Q: What does transition-state theory on RPBE with PBEsol's prefactor give for a single Ru adatom on the Mo(100) surface (remark: the same calculation in r2SCAN+rVV10 missed its lab check on barriers; the prefactor is assumed, and may be tenfold off)?
A: The single-path rate of place exchange between adatom and surface atom at 25 °C is 7.4e-08 s⁻¹, the single-path rate of place exchange between adatom and surface atom at 100 °C is 0.00059 s⁻¹, the single-path rate of place exchange between adatom and surface atom at 250 °C is 17 s⁻¹ and the single-path rate of place exchange between adatom and surface atom at 400 °C is 4900 s⁻¹.

Q: What does transition-state theory on r2SCAN+rVV10 give for an isolated W adatom on a pseudomorphic Zn monolayer on Cu(100) (remark: not checked against measurements; the adatom is metastable, as it's lower once it enters or rearranges the surface; functionals disagree on its spin; the added element's arrangement is assumed; the prefactor is assumed, and may be tenfold off; only a scale, as the barrier is under 3 kT)?
A: The single-path rate of place exchange between adatom and surface atom at 250 °C is 2.1e+11 s⁻¹ and the single-path rate of place exchange between adatom and surface atom at 400 °C is 3.5e+11 s⁻¹.

Q: What does transition-state theory on r2SCAN+rVV10 give for a single Cu adatom on the Ta(110) surface alloy with 25 at.% Pb in the outermost layer (remark: not checked against measurements; the added element's arrangement is assumed; the prefactor is assumed, and may be tenfold off)?
A: The single-path rate of place exchange between adatom and surface atom at 25 °C is 0.0077 s⁻¹, the single-path rate of place exchange between adatom and surface atom at 100 °C is 6.5 s⁻¹, the single-path rate of place exchange between adatom and surface atom at 250 °C is 14000 s⁻¹ and the single-path rate of place exchange between adatom and surface atom at 400 °C is 990000 s⁻¹.

Task: estimate the transition-state theory on RPBE with r2SCAN+rVV10's prefactor result for a single Co adatom on the Ir(100) surface (remark: the same calculation in r2SCAN+rVV10 missed its lab check on barriers; the prefactor is assumed, and may be tenfold off).
Answer: single-path rate of place exchange between adatom and surface atom at 25 °C 1.6e-07 s⁻¹, single-path rate of place exchange between adatom and surface atom at 100 °C 0.0013 s⁻¹, single-path rate of place exchange between adatom and surface atom at 250 °C 38 s⁻¹ and single-path rate of place exchange between adatom and surface atom at 400 °C 12000 s⁻¹

Q: What does transition-state theory on PBEsol with r2SCAN+rVV10's prefactor give for a single Mo adatom on the Al(111) surface (remark: the same calculation in r2SCAN+rVV10 missed its lab check on barriers; functionals disagree on its spin; the prefactor is assumed, and may be tenfold off)?
A: The single-path rate of place exchange between adatom and surface atom at 25 °C is 5.2e+10 s⁻¹ and the single-path rate of place exchange between adatom and surface atom at 100 °C is 1.2e+11 s⁻¹.

Task: estimate the transition-state theory on RPBE with r2SCAN+rVV10's prefactor result for a single Mo adatom on the Au(111) surface (remark: the same calculation in r2SCAN+rVV10 missed its lab check on barriers; the prefactor is assumed, and may be tenfold off).
Answer: single-path rate of place exchange between adatom and surface atom at 25 °C 6.9e+06 s⁻¹, single-path rate of place exchange between adatom and surface atom at 100 °C 8.4e+07 s⁻¹, single-path rate of place exchange between adatom and surface atom at 250 °C 1.5e+09 s⁻¹ and single-path rate of place exchange between adatom and surface atom at 400 °C 7.1e+09 s⁻¹

Task: estimate the transition-state theory on PBEsol with r2SCAN+rVV10's prefactor result for a single Mo adatom on the W(110) surface alloy with 25 at.% Pd in the outermost layer (remark: not checked against measurements; the added element's arrangement is assumed; the prefactor is assumed, and may be tenfold off).
Answer: single-path rate of place exchange between adatom and surface atom at 25 °C 1.5e-05 s⁻¹, single-path rate of place exchange between adatom and surface atom at 100 °C 0.045 s⁻¹, single-path rate of place exchange between adatom and surface atom at 250 °C 430 s⁻¹ and single-path rate of place exchange between adatom and surface atom at 400 °C 69000 s⁻¹

Q: What does transition-state theory on r2SCAN+rVV10 with PBEsol's prefactor give for an isolated Co adatom on a pseudomorphic Ni monolayer on Ru(0001) (remark: not checked against measurements; it's partly embedded in the top layer; the added element's arrangement is assumed; the prefactor is assumed, and may be tenfold off)?
A: The single-path rate of place exchange between adatom and surface atom at 25 °C is 490000 s⁻¹, the single-path rate of place exchange between adatom and surface atom at 100 °C is 1.2e+07 s⁻¹, the single-path rate of place exchange between adatom and surface atom at 250 °C is 5e+08 s⁻¹ and the single-path rate of place exchange between adatom and surface atom at 400 °C is 3.8e+09 s⁻¹.

Q: What does transition-state theory on PBEsol give for an isolated Ir adatom on Ti(0001) under 3% biaxial tensile strain (remark: not checked against measurements; the prefactor is assumed, and may be tenfold off)?
A: The single-path rate of place exchange between adatom and surface atom at 25 °C is 0.0010 s⁻¹, the single-path rate of place exchange between adatom and surface atom at 100 °C is 1.2 s⁻¹, the single-path rate of place exchange between adatom and surface atom at 250 °C is 4100 s⁻¹ and the single-path rate of place exchange between adatom and surface atom at 400 °C is 370000 s⁻¹.

Task: estimate the transition-state theory on RPBE result for a single Ru adatom on the Co(0001) surface alloy with 25 at.% Ti in the outermost layer (remark: not checked against measurements; the added element's arrangement is assumed; the prefactor is assumed, and may be tenfold off).
Answer: single-path rate of place exchange between adatom and surface atom at 25 °C 2.7e-07 s⁻¹, single-path rate of place exchange between adatom and surface atom at 100 °C 0.0018 s⁻¹, single-path rate of place exchange between adatom and surface atom at 250 °C 39 s⁻¹ and single-path rate of place exchange between adatom and surface atom at 400 °C 10000 s⁻¹

Q: What does transition-state theory on RPBE with r2SCAN+rVV10's prefactor give for a single Mo adatom on the Rh(100) surface (remark: the same calculation in r2SCAN+rVV10 missed its lab check on barriers; the prefactor is assumed, and may be tenfold off)?
A: The single-path rate of place exchange between adatom and surface atom at 25 °C is 0.059 s⁻¹, the single-path rate of place exchange between adatom and surface atom at 100 °C is 35 s⁻¹, the single-path rate of place exchange between adatom and surface atom at 250 °C is 50000 s⁻¹ and the single-path rate of place exchange between adatom and surface atom at 400 °C is 2.8e+06 s⁻¹.

Task: estimate the transition-state theory on RPBE with r2SCAN+rVV10's prefactor result for an individual Ag adatom on the (100) face of silver (remark: the same calculation in r2SCAN+rVV10 missed its lab check on barriers; the prefactor is assumed, and may be tenfold off).
Answer: single-path rate of place exchange between adatom and surface atom at 25 °C 2600 s⁻¹, single-path rate of place exchange between adatom and surface atom at 100 °C 170000 s⁻¹, single-path rate of place exchange between adatom and surface atom at 250 °C 1.9e+07 s⁻¹ and single-path rate of place exchange between adatom and surface atom at 400 °C 2.6e+08 s⁻¹